DFT results

* copper beryllium telluride (Cu₂Be₁₃Te₁₄) in P222₁: DFT-HSE06 calculated bandgap energy 0.7 eV
* terbium gallium oxide (Tb₄Ga₂O₉) in P2₁/c: DFT-HSE06 (remark: 4f levels left out) calculated bandgap energy 5.2 eV
* cesium yttrium bismuth antimonide (Cs₃YBiSb) in Pccm: DFT-HSE06 calculated bandgap energy 1.0 eV
* 6H-AlAs: DFT-HSE06 calculated bandgap energy 2.3 eV; vs lab value: AlAs (F-43m): band gap = 2.16 eV (approximate)
* TlYO3 in P-3c1: DFT-HSE06 calculated bandgap energy 2.2 eV
* ordered Mg₀.₅Zn₀.₅S in Pmn2₁: DFT-HSE06 calculated bandgap energy 3.9 eV
* Na6LiSc14As7S14 in R-3: DFT-HSE06 calculated bandgap energy 0.8 eV
* NaBiInF6 in F-43m: DFT-r2SCAN calculated bandgap energy 0.0 eV
* manganese tantalum oxide (Mn₃Ta₆O₁₁) in P3̄m1: r2SCAN+U calculated bandgap energy 0.8 eV
* SScSeTe₂Y in P1: DFT-HSE06 calculated bandgap energy 0.6 eV
* lutetium beryllium oxide (Lu₄Be₃O₉) in Pnn2: r2SCAN0 calculated bandgap energy 7.0 eV
* ordered TlAgHg₀.₅Zn₁.₅As₂Se₆ in C2: DFT-HSE06 calculated bandgap energy 1.8 eV